Crystal, Symmetry, Functional, Lowest zone-center optical phonon frequency (negative if imaginary) [cm⁻¹]
LaYMn₂Os₂P₄, C222, DFT (r2SCAN), 78.65